crystal; symmetry; theory; heat of formation [eV per atom]
tetragonal Ga2ScInN4; P4mm, No. 99; PET-OMAD-S (machine-learned potential); -0.52